Simulation summary

Formula, Symmetry, Case, Method, Remark, Result, expt.
Sc2AgGa2, "C2/m, no. 12", "Zr_Sc (next to 4 Ag and 6 Ga), 1 out of 12", r2SCAN, -, lattice parameter a 10.37 angstrom; cell length b 4.237 angstrom; lattice constant c 9.770 angstrom; mean distance between the dopant and its 10 nearest neighbours 2.994 angstrom; lattice volume change on a per-atom basis -0.166 %, -
MgCr6P4, P-6m2, -, PBEsol, -, lattice parameter a 7.073 angstrom; lattice constant c 3.052 angstrom, -
rhombohedral NaN3, -, -, r2SCAN, -, lattice parameter a 3.611 angstrom; lattice constant c 15.25 angstrom, "a = 3.63, c = 15.2 Å (NaHF2 type, hexagonal axes)"
Sb2AsS2, "C2/m, no. 12", "Zn_Sb (3-fold site), 1 out of 12", r2SCAN+rVV10, -, lattice parameter a 10.85 angstrom; cell length b 3.959 angstrom; lattice constant c 12.46 angstrom; mean distance between the dopant and its 3 nearest neighbours 2.376 angstrom; lattice volume change on a per-atom basis -0.259 %, -
In8P7Sb, R3m, -, r2SCAN, -, lattice parameter a 4.231 angstrom; lattice constant c 83.14 angstrom, -
Sc2Se3, P-31c, -, r2SCAN, -, lattice parameter a 6.688 angstrom; lattice constant c 12.73 angstrom, -
Hf4BC3, "Pm-3m, no. 221", -, r2SCAN, -, lattice parameter a 4.676 angstrom, -
β-Ti3Au, "Pm-3n, no. 223", "Pb_Au, 1 out of 8", r2SCAN, -, lattice parameter a 5.108 angstrom; mean distance between the dopant and its 12 nearest neighbours 2.923 angstrom; lattice volume change on a per-atom basis 1.395 %, -
BaSiO3, P212121, "Ga substituting for Si, 1 in 8", HSE06, -, lattice parameter a 4.590 angstrom; cell length b 5.639 angstrom; lattice constant c 12.62 angstrom; mean distance between the dopant and its 4 nearest neighbours 1.836 angstrom; lattice volume change on a per-atom basis 0.939 %, -
K2HgSeTe, P21/m, "S substituting for Se, 1 in 6", HSE06, -, lattice parameter a 8.485 angstrom; cell length b 4.561 angstrom; lattice constant c 10.38 angstrom; mean shortest interatomic distance from the doping site 2.405 angstrom; lattice volume change on a per-atom basis -0.857 %, -
CeCr4Mn3O12, "Im-3, no. 204", -, PBEsol, not the ground state, lattice parameter a 7.330 angstrom, -
LaAlO3, "Imma, no. 74", "Ge_Al, doped with 25% germanium", r2SCAN, -, lattice parameter a 5.378 angstrom; cell length b 7.622 angstrom; lattice constant c 5.378 angstrom; mean distance between the dopant and its 6 nearest neighbours 1.887 angstrom; lattice volume change on a per-atom basis 1.073 %, -
CaSn2Te3, -, "(001)-cut slab, ~13 Å thick ({110} of the parent cubic lattice)", PBEsol, -, lattice parameter a 4.467 angstrom; cell length b 6.285 angstrom; mean distance to the closest neighbouring atom 3.026 angstrom; vertical height h between the lowest and highest atoms 11.39 angstrom, -
CdSnGeO4, "Pmc2_1, no. 26", "Al_Ge, 1 out of 4", PBEsol, -, lattice parameter a 3.223 angstrom; cell length b 9.631 angstrom; lattice constant c 6.008 angstrom; mean distance between the dopant and its 3 nearest neighbours 1.825 angstrom; lattice volume change on a per-atom basis 1.884 %, -
HfTaNb2S8, -, "Se substituting for S (next to 2 Nb and 1 Ta) in a sheet, 1 in 24", r2SCAN, -, lattice parameter a 3.456 angstrom; cell length b 11.97 angstrom; vertical height h between the lowest and highest atoms 3.315 angstrom; mean distance between the dopant and its 3 nearest neighbours 2.604 angstrom; relative change in area per atom 0.296 %, -
Hf2TiSe4Te2, "C2/m, no. 12", -, r2SCAN+D3(BJ), -, lattice parameter a 14.68 angstrom; cell length b 3.751 angstrom; lattice constant c 8.990 angstrom, -